DFT results

At the r²SCAN level, Sc$_{3}$Zn$_{4}$Ga$_{2}$ [C2/m, monoclinic] shows a magnetization M of 0.10 μ_B/atom.